DFT results

otherwise H-passivated 4H-SiC(0001) surface with bilayer-high steps, reaction SiHCl(g) → SiHCl* (addition to dangling bonds; the Si atom bridges the two sites) at two neighbouring atoms of a step's edge (bare C and bare C), 2.62 nm² supercell / ωB97M-V//r2SCAN+rVV10 (remark: not checked against measurements; one of the step's bonds has already formed) / adsorption energy before reaction (negative if bound): -3.42 eV
Ge(111):Cl, reaction Si2H6(g) + Cl* → SiH3* + SiH3Cl(g) (exchange with a surface group; the two bonds swap partners) at a surface Ge atom, 1.25 nm² supercell / RPBE//r2SCAN+rVV10 (remark: not checked against measurements) / adsorption energy before reaction (negative if bound): 0.17 eV / reaction energy (from the separated reactants to the separated products): -0.52 eV
stepped Si(001)-(2×1) with rebonded SB steps, H-terminated except at the reaction site, reaction Ge2H6(g) → GeH3* + GeH3* (dissociative adsorption) at the two atoms of the upper terrace's last dimer (bare Si and bare Si), 4.73 nm² supercell / rev-vdW-DF2//r2SCAN+rVV10 (remark: not checked against measurements) / adsorption energy before reaction (negative if bound): -0.39 eV / reaction energy (from the separated reactants to the product, at the best site found): -2.35 eV
α-cristobalite SiO₂(101) terminated by 4.9 non-geminal single silanol groups per nm², reaction Zr-O-H* + Hf(NMe2)4 → Zr-O-Hf(NMe2)3* + HNMe2 (next cycle's ligand exchange; following O-H* + ZrCl4 → O-ZrCl3* + HCl and then O-ZrCl3* + H2O → O-ZrCl2(OH)* + HCl and then O-ZrCl2(OH)* + H2O → O-ZrCl(OH)2* + HCl and then O-ZrCl(OH)2* + H2O → O-Zr(OH)3* + HCl; the grafted Zr is bonded to one O and one OH of the surface), 1.63 nm² supercell / HSE06-D3(BJ)//r2SCAN+rVV10 (remark: not checked against measurements) / adsorption energy before reaction (negative if bound): -1.95 eV / reaction energy (from the separated reactants to the separated products): -1.39 eV / reaction energy (from the separated reactants to the separated products, at the best site found): -1.70 eV / reaction energy (from the separated reactants to the adsorbed products, before desorption): -2.81 eV / desorption energy of the gaseous product: 1.41 eV
otherwise H-covered Si(001) with a (2×1) reconstruction, reaction GeH4(g) → GeH3* + H* (dissociative adsorption) at the two atoms of one dimer (bare Ge and bare Ge), 2.36 nm² supercell / HSE06-D3(BJ)//r2SCAN+rVV10 (remark: not checked against measurements) / adsorption energy before reaction (negative if bound): -0.43 eV / reaction energy (from the separated reactants to the product): -2.05 eV
β-Si₃N₄(0001) with 6.0 × 10¹⁴ NH₂/cm² and 6.0 × 10¹⁴ NH/cm², etch step (*N)2(*NH)SiCl + H2O(g) → (*N)2SiCl(OH)···*NH2 (H2O adding across the Si-N back bond (to *NH)), cell area 1.50 nm² / r2SCAN+rVV10 (remark: not checked against measurements) / adsorption energy before reaction (negative if bound): -0.44 eV / reaction energy (from the separated reactants to the product, at the best site found): 0.96 eV
amorphous InGaZnO₄ surface with 6.9 OH nm⁻², etch step HF(g) → F (on 1 In) + H (on 1 O) (HF splitting its H-F bond, starting over Zn and O), 1.16 nm² supercell / RPBE//r2SCAN+rVV10 (remark: not checked against measurements; one patch of a glass that a learned potential made; the surface is metastable, as it has a lower form) / adsorption energy before reaction (negative if bound): -0.51 eV / reaction energy (from the separated reactants to the product): -0.39 eV